Simulation summary

formula & case & method & remark & ¹¹⁵In nuclear quadrupole coupling constant (C_Q) [MHz] \\
\hline
amorphous InGaZnO$_4$ & In atom (bonded to 5 O at 2.10 to 2.20 Å), non-defective cell, melt-quench realization 1 & LAK on r2SCAN geometries & such values missed their lab check, which had only other elements; a learned potential made the glass; the sign means little, as η is near 1 & -155 \\